When the gas-phase reaction ZnClI → ZnI + Cl is calculated with PBE0-D3(BJ), the bond dissociation enthalpy at 298 K is 414.3 kJ/mol and the reaction entropy at 298 K and 1 bar is 132 J/(mol K). We ran ωB97M-V//PBE0-D3(BJ) on the gas-phase reaction Pd(guan)2 → Pd(guan) + guan (guan: N,N'-diisopropyl-2-dimethylamidoguanidinato) (remark: not checked against measurements) and found that its bond dissociation enthalpy at 298 K is 330.2 kJ/mol, its Gibbs energy of reaction at 298 K and 1 bar is 255 kJ/mol, its Gibbs energy of reaction at 500 K and 1 bar is 204 kJ/mol and its Gibbs energy of reaction at 700 K and 1 bar is 154 kJ/mol. When the gas-phase reaction InH2(NMe2) → InH2 + NMe2 is calculated with PBE0-D3(BJ) (remark: not checked against measurements), the bond dissociation enthalpy at 298 K is 253.0 kJ/mol and the reaction entropy at 298 K and 1 bar is 175 J/(mol K). We ran ωB97M(2)//PBE0-D3(BJ) on the gas-phase reaction GeMe3Cl → GeMe3 + Cl and found that its bond dissociation enthalpy at 298 K is 439.9 kJ/mol. When the gas-phase reaction P(iPr)3 → P(iPr)2 + iPr is calculated with PBE0-D3(BJ), the bond dissociation enthalpy at 298 K is 260.1 kJ/mol and the reaction entropy at 298 K and 1 bar is 211 J/(mol K). When the gas-phase reaction Nb(NtBu)(NMe2)3 → Nb(NtBu)(NMe2)2 + NMe2 is calculated with CCSD(T)//PBE0-D3(BJ) (remark: not checked against measurements), the bond dissociation enthalpy at 298 K is 354.3 kJ/mol. When the gas-phase reaction IrCp(C2H4)2 → IrCp(C2H4) + C2H4 is calculated with CCSD(T)//PBE0-D3(BJ) (remark: not checked against measurements), the bond dissociation enthalpy at 298 K is 205.8 kJ/mol. When the gas-phase reaction Zr(nBu)(NMe2)3 → Zr(NMe2)3 + nBu is calculated with ωB97M(2)//PBE0-D3(BJ) (remark: not checked against measurements), the bond dissociation enthalpy at 298 K is 294.2 kJ/mol. When the gas-phase reaction Zr(OMe)4(NH3) → Zr(OMe)4 + NH3 is calculated with PBE0-D3(BJ) (remark: not checked against measurements), the bond dissociation enthalpy at 298 K is 49.8 kJ/mol and the reaction entropy at 298 K and 1 bar is 119 J/(mol K). We ran ωB97M(2)//PBE0-D3(BJ) on the gas-phase reaction MoO2Br2 → MoO2Br + Br and found that its bond dissociation enthalpy at 298 K is 354.9 kJ/mol. We ran PBE0-D3(BJ) on the gas-phase reaction SnH2(OH2) → SnH2 + H2O (remark: not checked against measurements) and found that its bond dissociation enthalpy at 298 K is 50.7 kJ/mol and its reaction entropy at 298 K and 1 bar is 115 J/(mol K). We ran ωB97M-V//PBE0-D3(BJ) on the gas-phase reaction Si(allyl)(OMe)3 → Si(OMe)3 + allyl (remark: not checked against measurements) and found that its bond dissociation enthalpy at 298 K is 345.6 kJ/mol, its Gibbs energy of reaction at 298 K and 1 bar is 292 kJ/mol, its Gibbs energy of reaction at 500 K and 1 bar is 254 kJ/mol and its Gibbs energy of reaction at 700 K and 1 bar is 216 kJ/mol.